{"formula": "O interstitial near the amorphous Al2O3/amorphous InGaZnO4 interface", "case": "3.9 Å into the amorphous InGaZnO4 from interface 1, bonded to 1 Ga + 2 O at charge +2, bonded to 1 Ga + 2 In at charge -2", "xc": "r2SCAN", "remark": "one site in one model; the glass itself may hold the carrier; its depth differs with its charge; the same calculation in HSE06 missed its lab check", "transition level above valence band of amorphous InGaZnO4 (+1/0) [eV]": 0.27}
{"formula": "near-interface oxygen vacancy in a-SiO2/a-InGaZnO4", "case": "1.2 angstroms inside the InGaZnO4 (amorphous) from interface 2", "xc": "HSE06", "remark": "one site in one model; a metastable level; the glass itself may hold the carrier; an unsure charge correction; this method missed its lab check", "transition level above valence band of amorphous InGaZnO4 (-1/-2) [eV]": 2.59}